Simulation summary

According to HSE06 on r²SCAN geometries, an O atom (bonded to 2 Ga and 2 Zn; to 2 Ga and 1 Zn without the defect; 3.00 Å from the defect) at interstitial H (charge -1; as H on metal; nearest metals Ga at 1.6 Å, Ga at 2.7 Å, Zn at 2.8 Å, Zn at 3.0 Å and Ga at 3.0 Å) in amorphous Ga-Zn oxide (Ga:Zn = 2:1) (remark: such values missed their lab check; a learned potential made the glass; usually not the lowest form at this charge; includes a lasting rearrangement of the glass) has a nuclear quadrupole coupling constant C_Q of ¹⁷O of -2.21 MHz.